First-principles data

PdAuCu [I4mm]
functional: SevenNet-l3i5 (machine-learned potential)
single-crystal elastic constant C44: 72.28 GPa
Poisson's ratio from the Hill-averaged bulk and shear moduli: 0.388
aggregate compressional wave velocity V_P: 3.799 km s⁻¹
shear sound speed (polycrystalline): 1.627 km s⁻¹
Debye temperature Θ_D from the average sound velocity: 221.8 K

Zr₄SnC₂Se [P6̄m2]
functional: MACE-MPA-0 (machine-learned potential)
single-crystal elastic constant C44: 94.42 GPa
Poisson's ratio from the Hill-averaged bulk and shear moduli: 0.249
aggregate compressional wave velocity V_P: 6.133 km s⁻¹
shear sound speed (polycrystalline): 3.547 km s⁻¹
Debye temperature Θ_D from the average sound velocity: 453.3 K

Sr₄MgS₅ [I4/mmm]
functional: PET-MAD-S 1.6 (machine-learned potential)
single-crystal elastic constant C44: 28.76 GPa
Poisson's ratio from the Hill-averaged bulk and shear moduli: 0.230
aggregate compressional wave velocity V_P: 5.441 km s⁻¹
shear sound speed (polycrystalline): 3.221 km s⁻¹
Debye temperature Θ_D from the average sound velocity: 359.0 K

LaPd₂Au₄ [I4/mmm]
functional: PET-MAD-S 1.6 (machine-learned potential)
single-crystal elastic constant C44: 21.59 GPa
Poisson's ratio from the Hill-averaged bulk and shear moduli: 0.396
aggregate compressional wave velocity V_P: 3.360 km s⁻¹
shear sound speed (polycrystalline): 1.392 km s⁻¹
Debye temperature Θ_D from the average sound velocity: 175.0 K

TaNb₂C₂ [R3̄m]
functional: MACE-MPA-0 (machine-learned potential)
single-crystal elastic constant C44: 106.3 GPa
Poisson's ratio from the Hill-averaged bulk and shear moduli: 0.310
aggregate compressional wave velocity V_P: 6.857 km s⁻¹
shear sound speed (polycrystalline): 3.601 km s⁻¹
Debye temperature Θ_D from the average sound velocity: 512.1 K

ScZrSi2Bi2 [P4mm]
functional: PET-MAD-S 1.6 (machine-learned potential)
single-crystal elastic constant C44: 61.21 GPa
Poisson's ratio from the Hill-averaged bulk and shear moduli: 0.240
aggregate compressional wave velocity V_P: 4.370 km s⁻¹
shear sound speed (polycrystalline): 2.556 km s⁻¹
Debye temperature Θ_D from the average sound velocity: 301.4 K

Rb₂K₂OBr₂ [I4/mmm]
functional: MACE-MPA-0 (machine-learned potential)
single-crystal elastic constant C44: 5.15 GPa
Poisson's ratio from the Hill-averaged bulk and shear moduli: 0.279
aggregate compressional wave velocity V_P: 2.903 km s⁻¹
shear sound speed (polycrystalline): 1.607 km s⁻¹
Debye temperature Θ_D from the average sound velocity: 163.8 K

In2B2P3As [P-4m2]
functional: PET-OMAD-S (machine-learned potential)
single-crystal elastic constant C44: 20.83 GPa
Poisson's ratio from the Hill-averaged bulk and shear moduli: 0.383
Vickers hardness predicted by an empirical model: 3.704 GPa
aggregate compressional wave velocity V_P: 5.162 km s⁻¹
shear sound speed (polycrystalline): 2.251 km s⁻¹
Debye temperature Θ_D from the average sound velocity: 288.9 K